crystal, space group, system, method, remark, excess energy over the bulk crystal (0 K) [eV/atom], excess energy per nominal surface area (0 K) [J/m²]
cubic Nb3Al, Pm-3n, "freestanding 0.42-nm-diameter nanowire oriented along the [100] direction, 4 atoms per unit cell, composition AlNb3", r2SCAN, not checked against measurements, 2.756, 2.60